{"formula": "LuGeTeO₆", "sg": "P312", "case": "on the lattice of LaGeTeO6", "xc": "r2SCAN+rVV10", "remark": "doubtful: the average over energy may be far from the value at the Fermi level itself, and can even change the other way", "density of states within about 0.2 eV of the Fermi energy [states/eV per atom]": 0.503}
{"formula": "C₆Cl₆ (hexachlorobenzene)", "sg": "P2₁/c", "case": "+0.5% biaxial strain in the (100) plane", "xc": "HSE06+D3", "cell parameter a [Å]": 8.178, "lattice constant b [Å]": 3.961, "lattice parameter c [Å]": 16.80, "density ρ [g/cc]": 1.950, "average nearest-neighbor distance ⟨dNN⟩ [Å]": 1.547, "shortest C nearest-neighbour distance [Å]": 1.397}
{"formula": "Cd4MgS4Te", "sg": "Imm2", "xc": "DFT-PBEsol", "θD from elastic constants [K]": 211.1}
{"formula": "GaMnPdHf", "sg": "F4̄3m", "xc": "DFT-r2SCAN", "ΔEf [eV/atom]": -0.29}
{"formula": "AlGa₂ScN₄", "sg": "Pmm2", "xc": "DFT-PBEsol", "average volume per atom [Å3/atom]": 11.8}
{"formula": "C₄H₄FN₃O", "sg": "P2₁/c", "case": "at 2 GPa", "xc": "DFT (LDA)", "effective mass of electrons [m_0]": 3.07}
{"formula": "CdPb₃SeTe₃", "sg": "Cm", "case": "at 2 GPa", "xc": "DFT-PBEsol", "computed Eg^dir [eV]": 0.780}
{"formula": "AlHfZr₄N₆", "sg": "C2/m", "case": "+1% biaxial strain in the (001) plane, other dimensions held", "xc": "r2SCAN+SOC", "density of states within about 0.4 eV of the Fermi energy [states/eV per atom]": 0.256}
{"formula": "CdAu₄Hf", "sg": "C2/m", "case": "on the lattice of HfAu4Zn", "xc": "GAM", "density of states within about 0.2 eV of the Fermi energy [states/eV per atom]": 0.349}
{"formula": "NiTiGe", "sg": "P6̄m2", "case": "on the lattice of TiIrGe", "xc": "OFR2", "remark": "doubtful", "maximum site-projected spin moment [μ_B]": 0.001}
{"formula": "LiNaBi2Te4", "sg": "P2/m", "xc": "DFT-PBEsol", "average volume per atom [Å3/atom]": 30.4}
{"formula": "PdCoIr₂Si₂", "sg": "P3m1", "case": "-1% biaxial strain in the (0001) plane", "xc": "DFT-HSE06", "density of states within about 0.4 eV of the Fermi energy [states/eV per atom]": 0.279, "spin polarization around the Fermi energy [%]": -7.03, "maximum site-projected spin moment [μ_B]": 2.235}